With r²SCAN, we obtain for NaTl4Nb3O14 [R-3m] a density of 7.67 g/cm³, an energy above competing phases of 20 meV/atom and a cohesive energy of 5.01 eV/atom. Calculations on Hf3Sc2CN4 [I4/mmm, No. 139] with r²SCAN yield a density of 9.87 g/cm³, an energy above competing phases of 12 meV/atom, a cohesive energy of 7.31 eV/atom and a states at Fermi level of 0.18 per eV per atom. Calculations on FeO4N [Pna2_1, No. 33] with r²SCAN+U+rVV10 yield a density of 2.81 g/cm³ and an energy above competing phases of 117 meV/atom. Calculations on Ag16PbMg7Ge8Se32 [P1] with HSEsol yield a density of 5.31 g/cm³. With r²SCAN+U+rVV10, we obtain for Mo3Mg2O8 [P6_3mc, No. 186] a density of 5.45 g/cm³ and an energy above competing phases of 70 meV/atom. Calculations on monoclinic gallium(III) sulfide with r²SCAN yield a density of 3.55 g/cm³, an energy above competing phases of -32 meV/atom and a cohesive energy of 3.70 eV/atom. In experiments on Ga2S3 (Cc), the density is 3.7 g/cm³ (monoclinic, 298 K) and the cohesive energy is 3.92 eV per atom (heats of formation). With r²SCAN, we obtain for TaNdBa2O6 [C2/m, No. 12] a density of 7.28 g/cm³ and an energy above competing phases of -45 meV/atom. Calculations on PdNiSr2B2N2 [Pccm, No. 49] with r²SCAN yield a density of 5.80 g/cm³, an energy above competing phases of 40 meV/atom, a cohesive energy of 5.18 eV/atom and a states at Fermi level of 0.09 per eV per atom. With r²SCAN+U+rVV10, we obtain for CuCr2O7 (copper dichromate) [C2/c, No. 15] a density of 3.33 g/cm³ and an energy above competing phases of 68 meV/atom. Calculations on WSiO4 [Cmcm, No. 63] with r²SCAN+U yield a density of 6.55 g/cm³ and an energy above competing phases of 130 meV/atom. With r²SCAN, we obtain for Si5O4Se6 [I-4, No. 82] a density of 2.69 g/cm³ and a cohesive energy of 4.79 eV/atom. Calculations on WMoSi4 [P4/mmm] with r²SCAN yield a density of 8.11 g/cm³, an energy above competing phases of 0 meV/atom, a cohesive energy of 5.77 eV/atom and a states at Fermi level of 0.07 per eV per atom.